Sr2Au3Ga [Pmm2] | HSE06 (remark: without LO-TO splitting) | highest Γ-point phonon frequency: 186 1/cm
Hf2PtSSe5 [P3m1, trigonal] | rVV10 | compression modulus: 39 GPa